Simulation summary

With r2SCAN+rVV10 with HSE06 band edges, we obtain for a tetragonal PbTiO₃(100)/Bi₂O₂Se(101) stack (remark: this method missed its lab check) a CBO (film relative to the substrate) of 1.65 eV.
Calculations on a Ba₂SnO₄(001)/PbS(100) stack with r2SCAN+rVV10 with HSE06 band edges (remark: this method missed its lab check) yield a CBO (film relative to the substrate) of 1.54 eV.
Calculations on a BaS₃(001)/PbSe(100) stack with r2SCAN+rVV10 with HSE06 band edges (remark: this method missed its lab check) yield a CBO (film relative to the substrate) of 0.45 eV.
With r2SCAN+rVV10 with HSE06 band edges, we obtain for Fm-3m PbSe(100) on I4/mcm RbN3(001) (remark: this method missed its lab check) a CBO (film relative to the substrate) of -2.74 eV.
With r2SCAN+rVV10 with HSE06 band edges, we obtain for a rhombohedral LaAlO₃(112̄0)/PbS(110) stack (remark: this method missed its lab check) a CBO (film relative to the substrate) of 2.43 eV.
With r2SCAN+rVV10 with HSE06 band edges, we obtain for a PbSe(110)/ZrSiO₄(100) stack (remark: this method missed its lab check) a CBO (film relative to the substrate) of -2.51 eV.
With r2SCAN+rVV10 with HSE06 band edges, we obtain for an Y₃Al₅O₁₂(110)/PbS(110) stack (remark: this method missed its lab check) a CBO (film relative to the substrate) of 2.85 eV.
Calculations on an InP(110)/PbSe(110) stack with r2SCAN+rVV10 with HSE06 band edges (remark: this method missed its lab check) yield a CBO (film relative to the substrate) of 0.83 eV.
With r2SCAN+rVV10 with HSE06 band edges, we obtain for a BiOF(001)/Ca₂Ta₂O₇(100) stack (remark: this method missed its lab check) a CBO (film relative to the substrate) of -1.10 eV.
With r2SCAN+rVV10 with HSE06 band edges, we obtain for P42/nmc HfO2(001) on P4/nmm BiOI(001) (remark: this method missed its lab check) a CBO (film relative to the substrate) of 2.37 eV.
With r2SCAN+rVV10 with HSE06 band edges, we obtain for a PbS(100)/InI(010) stack (remark: this method missed its lab check) a CBO (film relative to the substrate) of -0.97 eV.
With r2SCAN+rVV10 with HSE06 band edges, we obtain for F-43m AlAs(100) on I4mm Pb2ZrTiO6(110) [perovskite (100)] (remark: this method missed its lab check) a CBO (film relative to the substrate) of 1.05 eV.